First-principles data

Cr-doped (11-24)[1-100] symmetric tilt GB in hcp Ru, substituting on the most compressed Ru site, one solute atom per 0.65 nm² by r2SCAN (remark: this method missed its lab check) => segregation energy from a substitutional site in bulk Ru (negative if bound) -0.10 eV